First-principles data

Ni₃Bi₄ (#12), +3% equibiaxial strain in (001) by SevenNet-l3i5 (machine-learned potential) -> E(ε) − E(0) 9.286 meV/atom, avg. in-plane stress (+ = tension) 2.268 GPa
CaGa₂S₄ (#66), uniaxially strained by +0.75% along [100] by PET-OMAD-S (machine-learned potential) -> E(ε) − E(0) 0.411 meV/atom, σ_uniaxial (tensile > 0) 0.818 GPa
ordered Hf₀.₇₅Ti₀.₂₅S₂ (#10), +0.75% equibiaxial strain in (001) by PET-OMAD-S+D3(BJ) (machine-learned potential) -> E(ε) − E(0) 1.064 meV/atom, avg. in-plane stress (+ = tension) 1.166 GPa
CuInGeS₄ (#82), +1.2% equibiaxial strain in (001) by DFT (PBE) -> E(ε) − E(0) 0.640 meV/atom, avg. in-plane stress (+ = tension) 0.460 GPa